Computed values

In1 La1 Si2 (P-3m1) (-4.5% biaxial strain in the (11-20) plane) was studied in DFT-HSE06, where its lowest optical phonon at the zone centre (negative if imaginary) equals 65.91 cm⁻¹.
Within DFT-r2SCAN, Cu4Pt (C2/m) is found to have an electron-phonon coupling constant λ of 0.117 and an electrons' mean free path at 300 K of 32.30 nm.
Within DD-r2SCANH, zincblende magnesium selenide (+2.4% biaxial strain in the (111) plane, other dimensions held) is found to have a calculated band gap of 4.26 eV. As measured, unstrained MgSe (zinc blende, F-43m) has a band gap of 4.05 eV (300 K).
Within DFT (LDA), GeAs2Te4 (R-3m) (+1.2% biaxial strain in the (0001) plane) is found to have an energy relative to the unstrained cell of 2.213 meV/atom and a mean in-plane stress, positive in tension of 1.096 GPa.
CuPb2As3 (Cc) (+3% biaxial strain in the (010) plane, other dimensions held) was studied in SG4, where its density of states within about 0.4 eV of the Fermi level equals 0.305 states/eV per atom.
Within OFR2, dicobalt carbide (Pnnm) (+1.2% uniaxial strain along [100]) is found to have a calculated band gap of 0.00 eV.
Within DFT-r2SCAN, B2 Bi5 Ga2 In1 (R3m) (on the lattice of InGa2B2Sb5) is found to have a calculated band gap of 0.00 eV.
Within r2SCAN+rVV10, Bi3 O4 Se2 Y1 (Amm2) (-1% biaxial strain in the (001) plane) is found to have an energy relative to the unstrained cell of 2.648 meV/atom and a mean in-plane stress, positive in tension of -2.348 GPa.
Cd3 Hg1 P4 Sb4 (R3m) was studied in DFT-HSE06, where its volume equals 23.6 Å³/atom.
Within r2SCAN+D3(BJ), Br1 F2 Rb1 (R-3m) (-0.75% biaxial strain in the (0001) plane) is found to have a volume of 26.4 Å³/atom.
Cl2 F4 K2 S1 (I4/m) was studied in GW (G₀W₀@r2SCAN), where its calculated band gap equals 4.45 eV.
Within DFT-r2SCAN, Ca2Sn3Al (P1) is found to have a calculated band gap of 0.00 eV.
Ag2 Br4 In1 Na1 (P2/m) was studied in SevenNet-l3i5 (machine-learned potential) (remark: doubtful: it relaxed to a cell whose proportions differ from the given one's by over 8%; without LO-TO splitting), where its highest zone-center phonon equals 148 cm-1.
Within WC, Mg1 Ni2 Zr1 (Amm2) (remark: doubtful) is found to have a mean Fermi velocity of 2.944 10⁵ m/s.
Within PET-OMat-S (machine-learned potential), V2 W1 (I4/mmm) is found to have a volume of 14.3 Å³/atom.
Al2Sn2Se3S (Fmm2) (-3% uniaxial strain along [010]) was studied in LAK, where its density of states within about 0.2 eV of the Fermi level equals 0.231 states/eV per atom.
Ge1 Hf1 Pd1 (P6_3mc) was studied in DFT-PBEsol, where its resistivity at 300 K equals 55.7 μΩ cm.
Within DFT-r2SCAN, Al2 Co6 In1 Zr3 (Immm) is found to have a calculated band gap of 0.00 eV.
Pt2Mo-type MoNi2 was studied in OFR2, where its density of states within about 0.2 eV of the Fermi level equals 0.704 states/eV per atom and its mean Fermi velocity equals 3.857 10⁵ m/s.
Within DFT-HSE06, Cu5 Zr1 (F-43m) is found to have a density of states within about 0.2 eV of the Fermi level of 0.431 states/eV per atom.
Within r2SCAN+rVV10, As8 Ge1 Se8 Sn7 (P2) (at 4 GPa) is found to have a calculated smallest direct gap of 1.453 eV.
PdGeSe4 (P2/m) was studied in DFT (LDA), where its density of states within about 0.2 eV of the Fermi level equals 0.319 states/eV per atom.
Nb1 Ni2 Si2 (I4/mmm) was studied in HSEsol, where its density of states within about 0.2 eV of the Fermi level equals 0.285 states/eV per atom.
Fe1 Mn1 Si8 (Cmmm) was studied in PET-OMat-S (machine-learned potential), where its shear modulus (Hill average) equals 53.02 GPa, its Young's modulus (Hill average) equals 139.5 GPa, its highest zone-centre vibration of the computed cell equals 413.5 cm⁻¹, its energy of mixing from FeSi4 and MnSi4 in the I4/mmm structure equals 0.782 meV/atom, its Poisson's ratio (Hill average) equals 0.316 and its longitudinal speed of sound in a polycrystal equals 7.163 km/s.